amorphous In-Ga oxide (In:Ga = 1:5), Ga atom (with a share of the trapped electrons; neighbours O at 1.89, 1.90 and 1.92 Å; nearest metal In at 2.66 Å; 1.52 Å from the defect) at an O vacancy (charge 0; the missing O was bonded to 1 In and 2 Ga; nearest metals Ga at 1.5 Å, In at 1.8 Å, Ga at 2.3 Å, Ga at 3.2 Å and Ga at 3.4 Å)
functional: DFT (r2SCAN)
remark: a learned potential made the glass
increase in s-electron count within the atomic sphere relative to the same atom without the defect: 0.11

a-InGaZnO (In:Ga:Zn = 3:2:1), In atom (with a share of the trapped electrons; neighbours O at 2.16, 2.21 and 2.48 Å; nearest metal In at 2.97 Å; 3.63 Å from the defect) at an O vacancy holding one H (charge -1; as H on metal; the missing O was bonded to 1 In, 2 Ga and 1 Zn; nearest metals Ga at 1.8 Å, Ga at 2.2 Å, In at 2.5 Å, Ga at 3.0 Å and Zn at 3.2 Å)
functional: DFT (r2SCAN)
remark: a learned potential made the glass; it may ionize in a larger cell; metals trap two of the electrons, and in HSE06 such forms are almost never as stable as charge +1; includes a lasting rearrangement of the glass
increase in s-electron count within the atomic sphere relative to the same atom without the defect: 0.26

amorphous GaZnO_x (Ga/Zn = 2/1), Ga atom (with a share of the trapped electrons; neighbours O at 1.85, 1.86 and 1.93 Å; nearest metal Ga at 2.47 Å; 4.62 Å from the defect) at interstitial H (charge -1; as a hydroxyl; nearest metals Ga at 2.5 Å, Ga at 2.7 Å, Ga at 3.1 Å, Ga at 3.3 Å and Ga at 3.3 Å)
functional: DFT (r2SCAN)
remark: a learned potential made the glass; metals trap two of the electrons; includes a lasting rearrangement of the glass
increase in s-electron count within the atomic sphere relative to the same atom without the defect: 0.06

amorphous InZnO_x (In/Zn = 2/1), In atom (with a share of the trapped electrons; neighbours O at 2.10, 2.15, 2.21 and 2.58 Å; H at 2.30 Å; nearest metal In at 2.87 Å; 1.75 Å from the defect) at an O vacancy holding one H (charge -1; as H on metal; the missing O was bonded to 3 In; nearest metals In at 1.8 Å, In at 2.1 Å, In at 2.7 Å, In at 3.5 Å and In at 3.6 Å)
functional: DFT (r2SCAN)
remark: a learned potential made the glass; it may ionize in a larger cell; metals trap two of the electrons, and in HSE06 such forms are almost never as stable as charge +1
increase in s-electron count within the atomic sphere relative to the same atom without the defect: 0.13